First-principles data

crystal	case	theory	remark	result
methyl-functionalized amorphous SiO2 (model of SiOCH) with 2.8 Si-CH3/nm² and 1.4 OH/nm²	reaction O-H* + SiH2(NEt2)2 → O-SiH2(NEt2)* + HNEt2 (SiH2(NEt2)2 = bis(diethylamino)silane), lateral cell area: 1.45 nm²	optB88-vdW//r²SCAN+rVV10	not checked against measurements; one patch of a glass that a learned potential made; the slab may have a lower form	reaction energy (from the separated reactants to the adsorbed products) -1.46 eV; reaction energy (from the separated reactants to the separated products) -1.03 eV; desorption energy of the gaseous product 0.43 eV
clean Si0.75Ge0.25(001)-(2×1) strained to Si (−1.0%)	reaction BH3(g) → BH2* + H* (dissociative adsorption; BH2 goes to the Ge atom and H to the Si atom) at the two atoms of one dimer (bare Si and bare Ge), 2.36 nm² slab cell	r²SCAN+rVV10	not checked against measurements; one random arrangement of the alloy; other bonds change too	reaction energy (from the separated reactants to the product) -1.83 eV
clean (110) facet of Mo	reaction [C2H5S]* + Mo(CO)6 → [C2H5S]Mo(CO)5* + CO at a full inhibitor layer of ethanethiol (bound by EtSH → C2H5S* + ½ H2; 5.9 per nm²), less one molecule per cell,, lateral cell area: 1.54 nm²	rev-vdW-DF2//r²SCAN+rVV10	not checked against measurements; the separated products may be too high	reaction energy (from the separated reactants to the separated products) -0.17 eV
amorphous Si3N4 with surface densities of 4.3 NH2 and 4.3 NH per nm²	reaction N-H* + Ru(PhEt)(Et-chd) → N-Ru(Et-chd)(PhEt·H)* (Ru(PhEt)(Et-chd) = (1-ethyl-1,4-cyclohexadiene)(ethylbenzene)ruthenium) at a full inhibitor layer of butanal (bound by butanal → C4H8O*; 0.9 per nm²), lateral cell area: 1.16 nm²	rev-vdW-DF2//r²SCAN+rVV10	not checked against measurements; its edge-sharing tetrahedra may be unusually reactive; one patch of a glass that a learned potential made; the slab has a lower form	reaction energy (from the separated reactants to the adsorbed products) 0.38 eV